{"compound": "MgZnO2 (Pmc2₁) with 6.25% Ge substitution for Mg (1.3×10²¹ cm⁻³)", "system": "ordered alloy phase, periodic dopants in the neutral charge state, undoped r2SCAN lattice vectors, spin-orbit effects omitted", "method": "r2SCAN", "remark": "not checked against measurements; the valence band edge is ill-defined", "shift on doping of the lowest level into which the valence band edge splits [eV]": -0.086, "spectral weight of the lowest level into which the valence band edge splits [%]": 63, "shift on doping of the second-lowest level into which the valence band edge splits [eV]": 0.197, "spectral weight of the second-lowest level into which the valence band edge splits [%]": 24}
{"compound": "Sb_Sn-doped Zn2SnO4 (P4122) at 6.25% Sn-site occupancy, 7.7×10²⁰ cm⁻³", "system": "neutral dopants arranged periodically, fixed undoped r2SCAN cell, without spin-orbit interaction", "method": "r2SCAN", "remark": "not checked against measurements", "shift on doping of the lowest level into which the valence band edge splits [eV]": -0.238, "spectral weight of the lowest level into which the valence band edge splits [%]": 9, "shift on doping of the second-lowest level into which the valence band edge splits [eV]": -0.010, "spectral weight of the second-lowest level into which the valence band edge splits [%]": 90}
{"compound": "GaP (F-43m) with Ge on 1.56% of the P sites (3.9×10²⁰ cm⁻³)", "system": "periodic array of neutral dopants, at the undoped r2SCAN lattice, no spin-orbit coupling", "method": "LAK on r²SCAN geometries", "remark": "not checked against measurements; its carriers are neither clearly free nor bound; the valence band edge is ill-defined", "shift on doping of the lowest level into which the valence band edge splits [eV]": -0.270, "spectral weight of the lowest level into which the valence band edge splits [%]": 26, "shift on doping of the second-lowest level into which the valence band edge splits [eV]": 0.171, "spectral weight of the second-lowest level into which the valence band edge splits [%]": 73}
{"compound": "wurtzite CdS (P63mc) with Al on 1.39% of the Cd sites (2.8×10²⁰ cm⁻³)", "system": "periodic array of neutral dopants, at the undoped r2SCAN+rVV10 lattice, no spin-orbit coupling", "method": "r2SCAN", "remark": "not checked against measurements", "shift on doping of the lowest level into which the valence band edge splits [eV]": -0.268, "spectral weight of the lowest level into which the valence band edge splits [%]": 9, "shift on doping of the second-lowest level into which the valence band edge splits [eV]": -0.002, "spectral weight of the second-lowest level into which the valence band edge splits [%]": 87}
{"compound": "Sb-doped Zn2SnO4 (P4122), 6.25% Sb_Zn, 1.5×10²¹ cm⁻³", "system": "periodic neutral impurity centers of point group 2, first coordination shell of 4 O, pristine r2SCAN lattice vectors, non-SOC calculation", "method": "r2SCAN", "remark": "not checked against measurements", "shift on doping of the lowest level into which the valence band edge splits [eV]": -0.162, "spectral weight of the lowest level into which the valence band edge splits [%]": 24, "shift on doping of the second-lowest level into which the valence band edge splits [eV]": -0.067, "spectral weight of the second-lowest level into which the valence band edge splits [%]": 11, "shift on doping of the third-lowest level into which the valence band edge splits [eV]": 0.000, "spectral weight of the third-lowest level into which the valence band edge splits [%]": 57}
{"compound": "crystalline BAs (F-43m) containing 3.12 O_As impurities per hundred As sites (1.1×10²¹ cm⁻³)", "system": "periodic dopants (q = 0, site sym. mm2), undoped r2SCAN cell, w/o SOC", "method": "TASK on r²SCAN geometries", "remark": "not checked against measurements; another form is close in energy, and other methods may prefer it", "shift on doping of the lowest level into which the valence band edge splits (majority spin) [eV]": -0.427, "spectral weight of the lowest level into which the valence band edge splits (majority spin) [%]": 8, "shift on doping of the second-lowest level into which the valence band edge splits (majority spin) [eV]": -0.268, "spectral weight of the second-lowest level into which the valence band edge splits (majority spin) [%]": 19, "shift on doping of the third-lowest level into which the valence band edge splits (majority spin) [eV]": -0.226, "spectral weight of the third-lowest level into which the valence band edge splits (majority spin) [%]": 30}
{"compound": "2H-WSe2 (P63/mmc) containing 2.0×10²¹ cm⁻³ substitutional O_Se defects (6.25% of Se sites)", "system": "ordered uncharged dopants in a bulk layered crystal, r2SCAN+rVV10-optimized lattice of the undoped material, spin-orbit effects ignored", "method": "r²SCAN on r²SCAN+rVV10 geometries", "remark": "not checked against measurements", "shift on doping of the lowest level into which the valence band edge splits [eV]": -0.684, "spectral weight of the lowest level into which the valence band edge splits [%]": 9, "shift on doping of the second-lowest level into which the valence band edge splits [eV]": 0.176, "spectral weight of the second-lowest level into which the valence band edge splits [%]": 85}
{"compound": "crystalline SiGe (F-43m) containing 6.25 Mn_Ge impurities per hundred Ge sites (1.5×10²¹ cm⁻³)", "system": "ordered alloy phase, periodic dopants in the neutral charge state, undoped r2SCAN lattice vectors, spin-orbit effects omitted", "method": "r2SCAN", "remark": "not checked against measurements; its carriers are neither clearly free nor bound; the valence band edge is ill-defined", "shift on doping of the lowest level into which the valence band edge splits (majority spin) [eV]": -0.603, "spectral weight of the lowest level into which the valence band edge splits (majority spin) [%]": 38, "shift on doping of the second-lowest level into which the valence band edge splits (majority spin) [eV]": 0.807, "spectral weight of the second-lowest level into which the valence band edge splits (majority spin) [%]": 57}
{"compound": "Mn-doped 3C-SiC (F-43m) with 3.12% of the Si sites substituted (1.5×10²¹ cm⁻³)", "system": "neutral dopants arranged periodically, fixed undoped r2SCAN cell, without spin-orbit interaction", "method": "LAK on r²SCAN geometries", "remark": "not checked against measurements", "shift on doping of the lowest level into which the valence band edge splits (majority spin) [eV]": -0.179, "spectral weight of the lowest level into which the valence band edge splits (majority spin) [%]": 83, "shift on doping of the second-lowest level into which the valence band edge splits (majority spin) [eV]": 1.529, "spectral weight of the second-lowest level into which the valence band edge splits (majority spin) [%]": 11}
{"compound": "2H-MoS2 (space group P63/mmc) with Ti replacing 4.17% of the Mo atoms (7.7×10²⁰ cm⁻³)", "system": "ordered uncharged dopants in a bulk layered crystal, r2SCAN+rVV10-optimized lattice of the undoped material, spin-orbit effects ignored", "method": "r²SCAN on r²SCAN+rVV10 geometries", "remark": "not checked against measurements; its carriers just fill a band of the ordered array, and might be free in a random alloy", "shift on doping of the lowest level into which the valence band edge splits [eV]": -0.691, "spectral weight of the lowest level into which the valence band edge splits [%]": 9, "shift on doping of the second-lowest level into which the valence band edge splits [eV]": 0.140, "spectral weight of the second-lowest level into which the valence band edge splits [%]": 89}
{"compound": "Se-doped 4H-SiC (P6₃mc, 3.0×10²¹ cm⁻³, 6.25% of Si sites substituted)", "system": "neutral dopant in a periodic supercell, quasi-cubic site with 4 C neighbors, undoped r2SCAN lattice parameters, Cs site symmetry, without SOC", "method": "r2SCAN", "remark": "not checked against measurements; another form is close in energy, and other methods may prefer it", "shift on doping of the lowest level into which the valence band edge splits [eV]": -0.097, "spectral weight of the lowest level into which the valence band edge splits [%]": 43, "shift on doping of the second-lowest level into which the valence band edge splits [eV]": 0.022, "spectral weight of the second-lowest level into which the valence band edge splits [%]": 38}
{"compound": "GaN (P63mc) with Ca on 2.78% of the Ga sites (1.2×10²¹ cm⁻³)", "system": "periodic array of neutral dopants, at the undoped r2SCAN lattice, no spin-orbit coupling", "method": "r2SCAN", "remark": "not checked against measurements; its carriers are neither clearly free nor bound; the valence band edge is ill-defined", "shift on doping of the lowest level into which the valence band edge splits (minority spin) [eV]": -0.110, "spectral weight of the lowest level into which the valence band edge splits (minority spin) [%]": 48, "shift on doping of the second-lowest level into which the valence band edge splits (minority spin) [eV]": 0.164, "spectral weight of the second-lowest level into which the valence band edge splits (minority spin) [%]": 48}
{"compound": "AlP (F-43m) with Cd on 6.25% of the Al sites (1.5×10²¹ cm⁻³)", "system": "periodic array of neutral dopants, at the undoped r2SCAN lattice, no spin-orbit coupling", "method": "HSE06 on r²SCAN geometries", "remark": "not checked against measurements", "shift on doping of the lowest level into which the valence band edge splits [eV]": -0.523, "spectral weight of the lowest level into which the valence band edge splits [%]": 17, "shift on doping of the second-lowest level into which the valence band edge splits [eV]": 0.238, "spectral weight of the second-lowest level into which the valence band edge splits [%]": 79}
{"compound": "molybdenum-doped c-SrTiO3 (Pm-3m) (Mo on 12.5% of Ti sites, 2.1×10²¹ Mo atoms per cm³)", "system": "neutral dopants arranged periodically, fixed undoped r2SCAN cell, without spin-orbit interaction", "method": "TASK on r²SCAN geometries", "remark": "not checked against measurements; its carriers are neither clearly free nor bound", "shift on doping of the lowest level into which the valence band edge splits (minority spin) [eV]": -0.237, "spectral weight of the lowest level into which the valence band edge splits (minority spin) [%]": 22, "shift on doping of the second-lowest level into which the valence band edge splits (minority spin) [eV]": -0.088, "spectral weight of the second-lowest level into which the valence band edge splits (minority spin) [%]": 78}
{"compound": "crystalline AlAs (F-43m) containing 6.25 Cd_Al impurities per hundred Al sites (1.4×10²¹ cm⁻³)", "system": "neutral dopants arranged periodically, fixed undoped r2SCAN cell, without spin-orbit interaction", "method": "TASK on r²SCAN geometries", "remark": "not checked against measurements", "shift on doping of the lowest level into which the valence band edge splits [eV]": -0.551, "spectral weight of the lowest level into which the valence band edge splits [%]": 16, "shift on doping of the second-lowest level into which the valence band edge splits [eV]": 0.222, "spectral weight of the second-lowest level into which the valence band edge splits [%]": 81}
{"compound": "2H-MoTe2 (space group P63/mmc) with N replacing 1% of the Te atoms (2.6×10²⁰ cm⁻³)", "system": "ordered uncharged dopants in a bulk layered crystal, r2SCAN+rVV10-optimized lattice of the undoped material, spin-orbit effects ignored", "method": "LAK on r²SCAN+rVV10 geometries", "remark": "not checked against measurements; the valence band edge is ill-defined", "shift on doping of the lowest level into which the valence band edge splits (minority spin) [eV]": -0.105, "spectral weight of the lowest level into which the valence band edge splits (minority spin) [%]": 56, "shift on doping of the second-lowest level into which the valence band edge splits (minority spin) [eV]": 0.329, "spectral weight of the second-lowest level into which the valence band edge splits (minority spin) [%]": 34}
{"compound": "anatase TiO2 (I41/amd) containing 1.8×10²¹ cm⁻³ substitutional Si on Ti sites (6.25% site fraction)", "system": "neutral dopants arranged periodically, fixed undoped r2SCAN cell, without spin-orbit interaction", "method": "HSE06 on r²SCAN geometries", "remark": "not checked against measurements", "shift on doping of the lowest level into which the valence band edge splits [eV]": -0.040, "spectral weight of the lowest level into which the valence band edge splits [%]": 52, "shift on doping of the second-lowest level into which the valence band edge splits [eV]": 0.208, "spectral weight of the second-lowest level into which the valence band edge splits [%]": 42}
{"compound": "R3m InGaZnO4 with 11.1% of the Ga atoms replaced by B (1.4×10²¹ cm⁻³)", "system": "periodically doped crystal, Ga and Zn segregated by layer, neutral dopants in a Cs configuration, cell held at the pristine r2SCAN size and shape, no spin-orbit interaction", "method": "LAK on r²SCAN geometries", "remark": "not checked against measurements; another form is close in energy, and other methods may prefer it; the valence band edge is ill-defined", "shift on doping of the lowest level into which the valence band edge splits [eV]": -0.239, "spectral weight of the lowest level into which the valence band edge splits [%]": 43, "shift on doping of the second-lowest level into which the valence band edge splits [eV]": 0.261, "spectral weight of the second-lowest level into which the valence band edge splits [%]": 21, "shift on doping of the third-lowest level into which the valence band edge splits [eV]": 0.302, "spectral weight of the third-lowest level into which the valence band edge splits [%]": 18}
{"compound": "Sn-doped diamond (Fd-3m) with [Sn] = 2.8×10²¹ cm⁻³ (1.56 at.% on C sites)", "system": "neutral dopants arranged periodically, fixed undoped r2SCAN cell, without spin-orbit interaction", "method": "HSE06 on r²SCAN geometries", "remark": "not checked against measurements", "shift on doping of the lowest level into which the valence band edge splits [eV]": -1.092, "spectral weight of the lowest level into which the valence band edge splits [%]": 30, "shift on doping of the second-lowest level into which the valence band edge splits [eV]": 0.536, "spectral weight of the second-lowest level into which the valence band edge splits [%]": 65}
{"compound": "Zn-doped 3C-SiC (F-43m) with 6.25% of the C sites substituted (3.0×10²¹ cm⁻³)", "system": "neutral dopants arranged periodically, fixed undoped r2SCAN cell, without spin-orbit interaction", "method": "HSE06 on r²SCAN geometries", "remark": "not checked against measurements; the valence band edge is ill-defined", "shift on doping of the lowest level into which the valence band edge splits (majority spin) [eV]": -0.553, "spectral weight of the lowest level into which the valence band edge splits (majority spin) [%]": 64, "shift on doping of the second-lowest level into which the valence band edge splits (majority spin) [eV]": 1.671, "spectral weight of the second-lowest level into which the valence band edge splits (majority spin) [%]": 29}
{"compound": "crystalline germanium (Fd-3m) with 3.4×10²⁰ cm⁻³ of magnesium impurities occupying 0.781% of the lattice sites", "system": "periodic dopants in charge state q = 0, undoped lattice parameters from r2SCAN, w/o SOC, CB edge taken as Ec(L)", "method": "r2SCAN", "remark": "not checked against measurements", "shift on doping of the lowest level into which the valence band edge splits [eV]": -0.411, "spectral weight of the lowest level into which the valence band edge splits [%]": 16, "shift on doping of the second-lowest level into which the valence band edge splits [eV]": 0.139, "spectral weight of the second-lowest level into which the valence band edge splits [%]": 82}
{"compound": "manganese-doped 4H-SiC (P6_3mc) with [Mn_Si] = 7.6×10²⁰ cm⁻³ (1.56% of that sublattice)", "system": "ordered array of neutral impurities on quasi-cubic (k) sites, 4 nearest-neighbor C, pure host's r2SCAN lattice, local symmetry 3m, spin-orbit coupling neglected", "method": "HSE06 on r²SCAN geometries", "remark": "not checked against measurements; another form is close in energy, and other methods may prefer it", "shift on doping of the lowest level into which the valence band edge splits (majority spin) [eV]": -0.083, "spectral weight of the lowest level into which the valence band edge splits (majority spin) [%]": 87, "shift on doping of the second-lowest level into which the valence band edge splits (majority spin) [eV]": 1.449, "spectral weight of the second-lowest level into which the valence band edge splits (majority spin) [%]": 9}
{"compound": "P-4m2 InAlP2 doped with 3.4×10^20 cm^-3 Si on P sites (1.56% substitution)", "system": "ordered alloy phase, periodic dopants in the neutral charge state, undoped r2SCAN lattice vectors, spin-orbit effects omitted", "method": "r2SCAN", "remark": "not checked against measurements", "shift on doping of the lowest level into which the valence band edge splits (minority spin) [eV]": -0.089, "spectral weight of the lowest level into which the valence band edge splits (minority spin) [%]": 35, "shift on doping of the second-lowest level into which the valence band edge splits (minority spin) [eV]": 0.080, "spectral weight of the second-lowest level into which the valence band edge splits (minority spin) [%]": 43, "shift on doping of the third-lowest level into which the valence band edge splits (minority spin) [eV]": 0.463, "spectral weight of the third-lowest level into which the valence band edge splits (minority spin) [%]": 14}
{"compound": "SiGe (F-43m) with Mg on 6.25% of the Ge sites (1.5×10²¹ cm⁻³)", "system": "ordered alloy, periodic array of neutral dopants, at the undoped r2SCAN lattice, no spin-orbit coupling", "method": "r2SCAN", "remark": "not checked against measurements", "shift on doping of the lowest level into which the valence band edge splits [eV]": -0.740, "spectral weight of the lowest level into which the valence band edge splits [%]": 23, "shift on doping of the second-lowest level into which the valence band edge splits [eV]": 0.433, "spectral weight of the second-lowest level into which the valence band edge splits [%]": 74}